DFT results

GW (G₀W₀@r2SCAN) run on SrSeO4 (strontium selenate) (No. 14) finished: calculated band gap = 7.39 eV
HSE06 hybrid DFT run on PKU-5 (Al4B6O15) finished: calculated band gap = 7.76 eV
HSE06 hybrid DFT run on CdP4 (P21/c) finished: calculated band gap = 1.03 eV; vs experimental value: band gap = 1.0 eV (monoclinic)
HSE06 hybrid DFT run on Bi4Ba8O17 (No. 8) finished: calculated band gap = 1.90 eV
HSE06 hybrid DFT run on GaInTe (No. 156) finished: calculated band gap = 0.00 eV
r2SCAN meta-GGA run on Hf2AgN (Cmcm) finished: calculated band gap = 0.00 eV
HSE06 hybrid DFT run on SnAu6Mg5 (No. 65) finished: calculated band gap = 0.00 eV
HSE06 hybrid DFT run on SnBi2K2Se6 (No. 162) finished: calculated band gap = 1.30 eV
r2SCAN meta-GGA run on BiAu2Pd (No. 216) finished: calculated band gap = 0.00 eV
HSE06 hybrid DFT run on AlB (No. 160) finished: calculated band gap = 0.00 eV
r2SCAN meta-GGA run on CaY2Ru (P4/mmm) finished: calculated band gap = 0.00 eV
r2SCAN meta-GGA run on InPtBa2 (No. 38) finished: calculated band gap = 0.00 eV
HSE06 hybrid DFT run on K2PdICl3 (Amm2) finished: calculated band gap = 1.80 eV
HSE06 hybrid DFT run on Ba2CrN3 (Cmcm) finished: calculated band gap = 0.73 eV
HSE06 hybrid DFT run on NiEuOSe (No. 129) finished: calculated band gap = 0.00 eV
HSE06 hybrid DFT run on Ba2SnSbTe5 (Cmc21) finished: calculated band gap = 0.00 eV
HSE06 hybrid DFT run on CuK5O2Se (No. 123) finished: calculated band gap = 2.64 eV
HSE06 hybrid DFT run on MnCaO2 (No. 59) finished: calculated band gap = 3.78 eV
HSE06 hybrid DFT run on Mg3FeCl8 (C2/m) finished: calculated band gap = 3.90 eV
HSE06 hybrid DFT run on C28H18N6 (No. 2) finished: calculated band gap = 0.59 eV
r2SCAN meta-GGA run on La2MgAg3In4 (P-4m2) finished: calculated band gap = 0.00 eV
GW (G₀W₀@r2SCAN) run on BaReH9 (P63/mmc) finished: calculated band gap = 6.15 eV
HSE06 hybrid DFT run on Eu3BN3 (No. 123) finished: calculated band gap = 0.00 eV
HSE06 hybrid DFT run on HfNiSr2O6 (No. 225) finished: calculated band gap = 2.31 eV